Calculated properties

When the gas-phase reaction Al(CH3CH(CH3)O)(CH3)2 + Si(NH2)(OSiH3)3 → Al(NHSi(OSiH3)3)(CH3)2 + CH3CH(CH3)OH (second reactant: a molecular model of an amino group on oxide; surface modeled: silicon oxynitride) is calculated with ωB97X-D3(BJ) (remark: the pair has a much lower bound form, so the molecule may stay on the site instead; the new group bends back onto the metal, which a surface may not allow), the Δ<sub>r</sub>S(298 K, 1 bar) is -48.9 J/(mol K) and the ΔZPVE from reactants to products is 3.9 kJ mol⁻¹. When the gas-phase reaction HfI4 + C6H5OH → Hf(OC6H5)I3 + HI (second reactant: a molecular model of a phenolic hydroxyl; surface modeled: an oxidised carbon mask, or a resist) is calculated with ωB97X-D3(BJ), the Δ<sub>r</sub>S(298 K, 1 bar) is -1.2 J/(mol K) and the ΔZPVE from reactants to products is -14.5 kJ mol⁻¹.